Computed values

Calculations on trigonal Ge8 Pb1 Sn3 in #156 (-0.75% (11-20) biaxial strain) with r²SCAN yield a total energy per atom referenced to zero strain of 1.263 meV atom⁻¹ and a mean in-plane stress σ∥ (positive = tensile) of -0.996 GPa.